Calculated properties

Formula	Symmetry	Case	Functional	Theoretical Kane energy at the minimum direct band gap [eV]
LiSnTeI	P4/mmm	gap: HSE06, wavelength: 589, thickness: 500	r2SCAN+rVV10	2.28
Rb$_2$CaH$_4$	I4/mmm	gap: HSE06, wavelength: 589, thickness: 500	r2SCAN	1.86
o-LuFeO$_3$	-	gap: HSE06, wavelength: 589, thickness: 500	r2SCAN+U	0.46
HfONH	Pnma	gap: HSE06, wavelength: 589, thickness: 500	r2SCAN+D4	0.00